Simulation summary

Within PBEsol, Ti2Pd2Ag(100) surface (#127) (11.1 Å thick) is found to have a mean density of states in a window of roughly ±0.2 eV centred on EF of 1.234 states/eV per atom. Neutral tellurium on the zirconium site (Te_Zr) in a sheet of ZrTeS4 (36-atom supercell) was studied in HISS, where its calculated width of the largest electronic gap close to EF equals 1.960 eV and its calculated HOMO-LUMO gap equals 1.960 eV. Within r2SCAN, Sc2SbSe(11-20) surface (#187) (5.9 Å thick) is found to have a mean nearest-neighbour (NN) spacing of 2.730 Å, a slab thickness between the outermost nuclei of 4.431 Å and a shortest nearest-neighbor distance of 2.678 Å. The (0001) surface of Ca2Pd6Sn (P-3m1) (17.9 Å film) was studied in r2SCAN, where its work function Φ equals 4.50 eV. Within HSE06, the (11-20) surface of ZrPdAg (P63/mmc) (9.4 Å film) is found to have a mean density of states in a window of roughly ±0.2 eV centred on EF of 0.743 states/eV per atom. Within r2SCAN-L, nickel at the magnesium position (Ni_Mg) in Mg2Sc6O (#225) (1 out of 8) is found to have a mean density of states in a window of roughly ±0.4 eV centred on EF of 1.109 states/eV per atom. Within MS1, neutral germanium on the silicon site (Ge_Si) in SnGe2Si3N8 (#166) (28-atom simulation cell, with respect to the elemental phases) (remark: doubtful: it includes the strain energy of another functional's geometry) is found to have a formation energy E_f of 2.47 eV. Mo2Ir3Co3 (P-6m2) was studied in r2SCAN, where its mean density of states in a window of roughly ±0.4 eV centred on EF equals 0.608 states/eV per atom, its spin polarisation near the Fermi level equals -9.63 % and its maximum local spin moment equals 1.477 μB.